{"formula": "Mo6Zn3GeN2", "sg": "R32, rhombohedral", "xc": "r2SCAN meta-GGA", "formation energy [eV/atom]": -0.15}
{"formula": "Ba3Pb2TiO9", "sg": "P-3m1", "xc": "HSE06 hybrid DFT", "calculated band gap [eV]": 2.15}